DFT results

MgBe2S3 (space group Cc), (010) facet, d_slab = 16.4 Å; PBEsol; γ_surf: 0.65 J/m2
VNiGe (space group P21/m), (001) facet, d_slab = 13.4 Å; LDA (remark: doubtful: it includes the strain energy of another functional's geometry); γ_surf: 2.57 J/m2
Hf6In2S (space group Fm-3m), (111) facet, d_slab = 10.5 Å; PBEsol; γ_surf: 2.05 J/m2
VWSi4 (space group P4/mmm), (110) surface, 9.0 Å film; r2SCAN; γ_surf: 2.33 J/m2
Mg2La3In (space group P4/mmm), (101) facet, d_slab = 14.8 Å; HISS (remark: doubtful: it includes the strain energy of another functional's geometry); γ_surf: 0.91 J/m2
ordered Zr0.4Ti0.6N (space group Immm), (010) facet, d_slab = 6.6 Å; PET-OMat-S (machine-learned potential); γ_surf: 1.11 J/m2
NbNiAs (space group Pnma), (100) facet, d_slab = 12.5 Å; PBEsol; γ_surf: 2.48 J/m2
AlB2-type yttrium disilicide, (10-11) facet, d_slab = 15.7 Å; HSE06 (remark: doubtful: it includes the strain energy of another functional's geometry); γ_surf: 0.59 J/m2
ZrNi2Si2 (space group P4/nmm), (100) facet, d_slab = 3.8 Å; r2SCAN+rVV10 (remark: doubtful: it includes the strain energy of another functional's geometry); γ_surf: 2.20 J/m2
Ta2Cr (space group I4/mmm), (001) facet, d_slab = 19.3 Å; LDA (remark: doubtful: it includes the strain energy of another functional's geometry); γ_surf: 2.90 J/m2
LaY4Ag (space group P4/mmm), (101) facet, d_slab = 10.4 Å; PBEsol; γ_surf: 1.13 J/m2
AlGa2N3 (space group Cmc21), (100) facet, d_slab = 9.5 Å; r2SCAN; γ_surf: 2.00 J/m2
Pt3Ni5 (space group P4/mmm), (110) surface, 3.8 Å film; r2SCAN; γ_surf: 2.26 J/m2
Ru4Ni (space group Immm), (010) facet, d_slab = 5.5 Å; PET-OMat-S (machine-learned potential); γ_surf: 2.91 J/m2
Mg2Pb3S3Se2 (space group R3m), (11-20) facet, d_slab = 4.0 Å; PET-OMAD-S (machine-learned potential); γ_surf: 0.27 J/m2
cerium monoantimonide (space group Fm-3m), (001) facet, d_slab = 12.5 Å; MACE-MPA-0 (machine-learned potential); γ_surf: 0.56 J/m2
Y2InSn2 (space group P4/mbm), (100) facet, d_slab = 7.7 Å; r2SCAN+D3(BJ)-ATM; γ_surf: 0.89 J/m2
RuCoNi (space group Pmm2), (010) facet, d_slab = 5.3 Å; MACE-MPA-0 (machine-learned potential); γ_surf: 2.57 J/m2
YSc2CuAl3Ge2 (space group Amm2), (010) facet, d_slab = 17.7 Å; OFR2 (remark: doubtful: it includes the strain energy of another functional's geometry); γ_surf: 1.24 J/m2
Pb3SnS3Se (space group R3m), (11-20) surface, 4.2 Å film; HSE06; γ_surf: 0.12 J/m2
Zr4PtSi (space group P4/mcc), (101) facet, d_slab = 4.2 Å; HSE06 (remark: doubtful: it includes the strain energy of another functional's geometry); γ_surf: 1.90 J/m2
SrTa2O6 (space group P-31m), (11-20) surface, 7.9 Å film; r2SCAN+D3(BJ)-ATM; γ_surf: 1.19 J/m2
perovskite gadolinium nickelate (space group Pnma), (100) facet, d_slab = 10.9 Å; r2SCAN; γ_surf: 1.45 J/m2
LaAu2ZnAl (space group I-4m2), (100) surface, 6.3 Å film; r2SCAN+SOC (remark: doubtful: it includes the strain energy of another functional's geometry); γ_surf: 1.22 J/m2
ordered Hf0.5Ti0.5N (space group R-3m), (11-20) facet, d_slab = 6.2 Å; optB88-vdW (remark: doubtful: it includes the strain energy of another functional's geometry); γ_surf: 3.11 J/m2
Ga4AlP4Sb (space group Cm), (010) facet, d_slab = 3.9 Å; r2SCAN; γ_surf: 0.63 J/m2
HgZn2Te3 (space group Cc), (010) facet, d_slab = 6.6 Å; HSE06; γ_surf: 0.22 J/m2
Al3B2P4As (space group Cm), (010) facet, d_slab = 7.1 Å; PET-MAD-S 1.6 (machine-learned potential); γ_surf: 0.91 J/m2
ZrNiGe (space group Pnma), (001) facet, d_slab = 7.3 Å; r2SCAN; γ_surf: 2.43 J/m2
Hf3BSe3 (space group P21/m), (010) facet, d_slab = 3.6 Å; PBEsol; γ_surf: 1.37 J/m2
La2Rh2Pd (space group P4/mbm), (101) surface, 6.9 Å film; PET-OMat-S (machine-learned potential); γ_surf: 0.88 J/m2
Nb6PtGa (space group I4/mmm), (100) facet, d_slab = 11.9 Å; SG4 (remark: doubtful: it includes the strain energy of another functional's geometry); γ_surf: 2.30 J/m2